## ZnBeSi2O6 (space group Ibam)
hybrid DFT (HSE06) results
theoretical band gap: 6.0 eV

## CsAcHgS3 (space group P2_1/m)
r2SCAN+rVV10 results
theoretical band gap: 2.0 eV

## Y4N2Te2S (space group C2/m)
hybrid DFT (HSE06) results
theoretical band gap: 1.6 eV

## K2U2O7 (space group P2_1/c)
hybrid DFT (HSE06) results
theoretical band gap: 3.6 eV

## Li2ZnAt4 (space group I-42m)
hybrid DFT (HSE06) results
theoretical band gap: 3.3 eV

## KTl2Sn2Br7 (space group Imm2)
hybrid DFT (HSE06) results
theoretical band gap: 2.3 eV

## Ba2PuRuO6 (space group Fm-3m)
hybrid DFT (HSE06) results
theoretical band gap: 0.9 eV

## SrLa2Co3O9 (space group P-1)
hybrid DFT (HSE06) results
theoretical band gap: 1.5 eV

## Ag2AsSe2S (space group Cmc21)
r2SCAN+rVV10 results
theoretical band gap: 0.0 eV

## Ta2FeCo9 (space group P4/mmm)
DFT (r2SCAN) results
theoretical band gap: 0.0 eV

## NbVF6 (space group P-1)
r2SCAN+U results
theoretical band gap: 0.5 eV

## Rb2NpNbO6 (space group Fm-3m)
hybrid DFT (HSE06) results
theoretical band gap: 2.5 eV